Compound, Space group, Functional, CIELAB lightness L*, Color coordinate a*, b* (CIELAB color), CIELAB chroma
La4Bi2SeS, Imma, r²SCAN+rVV10, 63, -3, -6, 7